Simulation summary

- indium gallium oxide (amorphous, 1 In per 5 Ga), O atom (neighbours Ga at 1.86 Å (which has 4 O), Ga at 1.87 Å (4 O), Ga at 1.89 Å (4 O)), pristine structure from quench run 5, 1 eV line broadening, absolute energy scale set by the measured peak of ZnO: LAK with a full core hole on r2SCAN geometries (remark: such values missed their lab check; a learned potential made the glass) X-ray absorption onset E$_{onset}$ at the O K edge (0.25 Mb criterion) 533.17 eV, center of gravity of the O K-edge absorption from 528 to 548 eV 538.99 eV, O K-edge NEXAFS peak position (1st of 4) 534.6 eV, absorption peak position E$_{peak}$ at the O K edge (peak 2 of 4) 537.2 eV, energy of the 3rd of 4 peaks in the O K-edge XAS spectrum 540.2 eV, O K-edge XAS peak position (4th of 4 peaks) 546.6 eV
- amorphous InGaZnO4 (cooled at 3 K/ps), O atom (neighbours Zn at 1.97 Å (which has 4 O), In at 2.10 Å (6 O), In at 2.27 Å (5 O), In at 2.45 Å (6 O)), defect-free, quenched sample 8, 1 eV broadening, energy scale calibrated to ZnO's measured peak: LAK with a full core hole on r2SCAN geometries (remark: such values missed their lab check; a learned potential made the glass) X-ray absorption onset E$_{onset}$ at the O K edge (0.25 Mb criterion) 531.55 eV, center of gravity of the O K-edge absorption from 528 to 548 eV 538.20 eV, O K-edge NEXAFS peak position (1st of 4) 533.4 eV, absorption peak position E$_{peak}$ at the O K edge (peak 2 of 4) 536.4 eV, energy of the 3rd of 4 peaks in the O K-edge XAS spectrum 542.4 eV, O K-edge XAS peak position (4th of 4 peaks) 545.0 eV